Task: estimate the r²SCAN+rVV10 result for SrGaSi (#187).
Answer: E$_{f}$ -0.57 eV per atom

Q: What does HSEsol give for a Fe-for-Al substitution in Zr$_{2}$InAl (#139) (1 in 8) (remark: doubtful)?
A: The net magnetic moment of the simulation cell (spin only) is 3.152 μB.

Task: estimate the HSE06 result for TiCoGe (10$\bar{1}$0) (#186) (13.7 Å film).
Answer: DOS within ~0.2 eV of E$_{F}$ 0.550 states/eV per atom

Q: What does mTASK give for Al$_{5}$PAsSb$_{3}$ (11$\bar{2}$0) (#160) (8.4 Å film)?
A: The calculated smallest direct gap is 2.035 eV.

Task: estimate the rVV10 result for Li2PdBr6 (P-31m) (remark: doubtful).
Answer: hole effective mass m$_{h}$* harmonically averaged over directions 2.218 m₀

Task: estimate the PBEsol result for a neutral O vacancy (site 4 of 4) in Ba$_{2}$SrCr$_{2}$O$_{8}$ (#160) (26-atom cell).
Answer: DOS within ~0.4 eV of E$_{F}$ 0.386 states/eV per atom, DOS spin polarization near E$_{F}$ 95.38 %, net magnetic moment of the simulation cell (spin only) 6 μB and largest single-site spin moment (m$_{max}$) 1.905 μB

Q: What does LDA give for the (10-10) surface of CaAg2Ga (R-3m) (5.2 Å film)?
A: The calculated electronic band gap is 0.00 eV.

Q: What does r2SCAN give for an In-for-Pd substitution (site 1 of 5) in CrPd$_{14}$Ag (#123) (1 in 28)?
A: The lattice parameter a is 5.570 Å, the c-axis lattice parameter is 7.809 Å, the ⟨d⟩ from the doped site to its 12 NNs is 2.782 Å and the change in average atomic volume is 0.847 %.

Q: What does PBEsol give for Sr$_{2}$CuGe$_{2}$O$_{7}$ (100) (#113) (12.4 Å film)?
A: The ionisation energy is 4.65 eV.

Task: estimate the PBEsol result for CoCu$_{2}$Al$_{8}$ (001) (#12) (9.9 Å film).
Answer: workfunction 4.10 eV

Task: estimate the MVS result for Ag$_{3}$BrI$_{2}$ (010) (#44) (20.2 Å film).
Answer: ionisation energy 6.40 eV

Q: What does HLE16 give for MgZnSSe (10$\bar{1}$0) (#186) (10.4 Å film)?
A: The ionisation energy is 6.98 eV.

Task: estimate the HSE06 result for a Mo-for-W substitution in WAl$_{5}$ (#182) (1 in 6).
Answer: DOS within ~0.4 eV of E$_{F}$ 0.157 states/eV per atom

Task: estimate the HSE06 result for a Ta-for-vanadium substitution (site 4 of 4) in HfV$_{8}$Mo$_{3}$ (#156) (1 in 24).
Answer: DOS within ~0.4 eV of E$_{F}$ 0.462 states/eV per atom

Task: estimate the PBEsol result for the (010) surface of Ba2SiO4 (P21/m) (14.2 Å film).
Answer: E$_{vac}$ − E$_{CBM}$ 1.67 eV

Task: estimate the Stillinger-Weber (force field) result for Zn$_{5}$Se$_{2}$Te$_{3}$ (100) (#44) (8.3 Å film).
Answer: surface energy per unit area 0.78 J/m^2

Task: estimate the TASK result for W$_{3}$Se$_{5}$S (#8).
Answer: hole effective mass m$_{h}$* harmonically averaged over directions 0.754 m₀

Task: estimate the PET-OMAD-S (machine-learned potential) result for V$_{4}$InC$_{2}$Sb (#187).
Answer: bulk elastic modulus 151 GPa

Q: What does r2SCAN give for IrBiSb (#14)?
A: The V/N is 23.7 Å³ per atom.

Q: What does HSE06 give for KRbU$_{2}$O$_{6}$ (#225)?
A: The V/N is 15.9 Å³ per atom.

Task: estimate the r2SCAN result for a (010) slab of güggenite (MgCu$_{2}$O$_{3}$) (18.7 Å film).
Answer: workfunction 5.53 eV

Q: What does PBEsol give for Fe$_{5}$Si (10$\bar{1}$0) (#164) (10.2 Å film)?
A: The workfunction is 4.36 eV.

Task: estimate the PBEsol result for a neutral Ti antisite on the Nb site in HfTi$_{2}$NbN$_{4}$ (#99) (32-atom cell).
Answer: DOS within ~0.4 eV of E$_{F}$ 0.415 states/eV per atom

Task: estimate the r²SCAN+rVV10 result for a C-for-N substitution in BZrN$_{2}$Cl (#119) (1 in 10).
Answer: net magnetic moment of the simulation cell (spin only) 1 μB and largest single-site spin moment (m$_{max}$) 0.342 μB